crystal	space group	method	remark	orientationally averaged effective hole mass (harmonic average) [m_e]
indium tin oxide In₄SnO₈	C2/m	DFT-r2SCAN	doubtful	3.729